DFT results

We ran LDA on Mg2As2O7 in P21/c, #14 and found that its net magnetization is 0.00 μ_B/atom.
When Mg6SnSe8 in Fm-3m, #225 is calculated with r²SCAN+rVV10, the net magnetization is 0.00 μ_B/atom.